Simulation summary

Compound  System  Theory  Remark  Result
bare Cu(111) surface  reaction Ru(EtCp)2 → C14H17Ru* + H* (by C-H scission; Ru(EtCp)2 = bis(ethylcyclopentadienyl)ruthenium) at a full inhibitor layer of 1-hexene (bound by BuCHCH2 → C6H11* + ½ H2; 2.7 per nm²), surface cell area 1.48 nm², p = 10 Pa  transition-state theory on rev-vdW-DF2//r2SCAN+rVV10  not checked against measurements; an unconfirmed saddle; with estimated vibrations  Arrhenius activation energy of the reaction from the adsorbed state (250 °C) 1.45 eV; log10 of the rate constant of the reaction from the adsorbed state in s⁻¹ (250 °C) -0.1; log10 of the reverse rate constant in s⁻¹ (250 °C) 7.8; log10 of the reaction probability per collision (250 °C) -12.0
amorphous SiO2 with 4.1 OH per nm²  reaction O-H* + RuCpEt(CO)2 → O-RuEt(CO)2* + CpH (RuCpEt(CO)2 = dicarbonyl(cyclopentadienyl)(ethyl)ruthenium) at a full inhibitor layer of acetic acid (bound by AcOH + OH* → C2H3O2* + H2O; 3.4 per nm²), 1.45 nm² cell, gas at 10 Pa  transition-state theory on r2SCAN+rVV10  not checked against measurements; one patch of a glass that a learned potential made; the slab has a lower form; with estimated vibrations  Arrhenius activation energy of the reaction from the adsorbed state (250 °C) 2.28 eV; log10 of the prefactor of the reaction from the adsorbed state in s⁻¹ (250 °C) 12.0; log10 of the rate constant of the reaction from the adsorbed state in s⁻¹ (250 °C) -10.0; log10 of the reverse rate constant in s⁻¹ (250 °C) 3.0; log10 of the reaction probability per collision (250 °C) -21.9
F-terminated amorphous HfO2 (6.7 F nm⁻²)  reaction [C6H6N]H* + Ru(EtCp)2 → [C6H6N]Ru(EtCp)* + EtCpH (Ru(EtCp)2 = bis(ethylcyclopentadienyl)ruthenium) at a full inhibitor layer of aniline (bound by aniline → aniline*; 3.3 per nm²), surface cell area 1.19 nm², p = 10 Pa  transition-state theory on HSE06-D3(BJ)//r2SCAN+rVV10  not checked against measurements; a higher saddle may lie on the way; a spectator ligand has slipped on or left its metal; one patch of a glass that a learned potential made; the slab has a lower form; with estimated vibrations  Arrhenius activation energy of the reaction from the adsorbed state (250 °C) 4.71 eV; log10 of the rate constant of the reaction from the adsorbed state in s⁻¹ (250 °C) -32.0; log10 of the reverse rate constant in s⁻¹ (250 °C) 6.8; log10 of the reaction probability per collision (250 °C) -42.8
bare Ru(0001) surface  reaction CoCp2 → C10H9Co* + H* (by C-H scission; CoCp2 = bis(cyclopentadienyl)cobalt) at a full inhibitor layer of acetylacetone (enol) (bound by Hacac → C5H7O2* + ½ H2; 2.5 per nm²), surface cell area 1.57 nm², p = 10 Pa  transition-state theory on r2SCAN+rVV10  not checked against measurements; an unconfirmed saddle; the inhibitors move aside, over an unknown barrier; with estimated vibrations  Arrhenius activation energy of the reaction from the adsorbed state (250 °C) 0.70 eV; log10 of the prefactor of the reaction from the adsorbed state in s⁻¹ (250 °C) 11.7; log10 of the rate constant of the reaction from the adsorbed state in s⁻¹ (250 °C) 5.0; log10 of the reverse rate constant in s⁻¹ (250 °C) 9.5; log10 of the reaction probability per collision (250 °C) -4.0
bare W(110) surface  reaction [C6H5N]H* + AlEt3 → [C6H5N]AlEt2* + C2H6 (AlEt3 = triethylaluminium) at a full inhibitor layer of aniline (bound by aniline → C6H6N* + ½ H2; 2.7 per nm²), surface cell area 1.48 nm², p = 10 Pa  transition-state theory on optB88-vdW//r2SCAN+rVV10  not checked against measurements; with estimated vibrations  Arrhenius activation energy of the reaction from the adsorbed state (250 °C) 1.15 eV; log10 of the rate constant of the reaction from the adsorbed state in s⁻¹ (250 °C) 2.0; log10 of the reverse rate constant in s⁻¹ (250 °C) -1.9; Arrhenius activation energy of desorption of the gaseous product (250 °C) 0.48 eV; log10 of the rate constant of desorption of the gaseous product in s⁻¹ (250 °C) 11.2; log10 of the reaction probability per collision (250 °C) -4.8
bare TiN(100)  reaction [C6H5N]H* + InCp → [C6H5N]In* + CpH (InCp = (cyclopentadienyl)indium) at a full inhibitor layer of aniline (bound by aniline → C6H6N* + ½ H2; 4.5 per nm²), less one molecule per cell,, 1.78 nm² cell, gas at 10 Pa  transition-state theory on r2SCAN+rVV10  not checked against measurements; its electronic state is in doubt; with estimated vibrations  Arrhenius activation energy of the reaction from the adsorbed state (250 °C) 1.30 eV; log10 of the prefactor of the reaction from the adsorbed state in s⁻¹ (250 °C) 12.5; log10 of the rate constant of the reaction from the adsorbed state in s⁻¹ (250 °C) 0.0
a-Si3N4 slab terminated by NH2 (4.3 nm⁻²) and NH (4.3 nm⁻²)  reaction [C8H18O3P]* + Ru(tmm)(CO)3 → [C8H18O3P]Ru(tmm)(CO)2* + CO (Ru(tmm)(CO)3 = tricarbonyl(trimethylenemethane)ruthenium) at a full inhibitor layer of octylphosphonic acid (bound by OctPO3H2 + NH2* → PC8H18O3* + NH3; 4.3 per nm²), less one molecule per cell,, surface cell area 1.16 nm², p = 10 Pa  transition-state theory on optB88-vdW//r2SCAN+rVV10  not checked against measurements; a lower path may exist; a structure isn't fully relaxed; energies may be too low, as the slab itself rearranged; from a constrained structure, not a true saddle; its edge-sharing tetrahedra may be unusually reactive; one patch of a glass that a learned potential made; the reference layer relaxed to a lower form; the slab has a lower form; with estimated vibrations  Arrhenius activation energy of the reaction from the adsorbed state (250 °C) 5.23 eV; log10 of the rate constant of the reaction from the adsorbed state in s⁻¹ (250 °C) -36.9; log10 of the reaction probability per collision (250 °C) -46.5
bare Ir(111) surface  reaction MoCl5 → MoCl4* + Cl* at a full inhibitor layer of (dimethylamino)trimethylsilane (bound by SiMe3(NMe2) → SiC5H14N* + ½ H2; 1.9 per nm²), less one molecule per cell,, surface cell area 1.59 nm², p = 10 Pa  transition-state theory on rev-vdW-DF2//r2SCAN+rVV10  not checked against measurements; with estimated vibrations  Arrhenius activation energy of the reaction from the adsorbed state (400 °C) 0.33 eV; log10 of the rate constant of the reaction from the adsorbed state in s⁻¹ (400 °C) 10.8; log10 of the reverse rate constant in s⁻¹ (400 °C) 10.1; log10 of the forward rate per site in s⁻¹, ignoring the reverse reaction (400 °C) 4.1